Computed values

U₂Cs₂O₆BrCl (space group Pm); DFT (r2SCAN) (remark: doubtful); directionally averaged hole effective mass (harmonic mean) 5.081 mₑ
V₂MgSr₂O₈ (space group R3̄m); PBEsol+U (remark: doubtful); directionally averaged hole effective mass (harmonic mean) 1.880 mₑ